Compound, Space group, Functional, Strain at the best match to ZnO(0001) that keeps its symmetry [%], Smallest cell that fits ZnO(0001) within 2% [Å²], Strain at the best simple match to Ni(001) that keeps its symmetry [%], Strain at the best simple match to ZnO(0001) [%]
MnCl, Pm-3m, r2SCAN+U+rVV10, 1.1, 12, 1.1, 1.1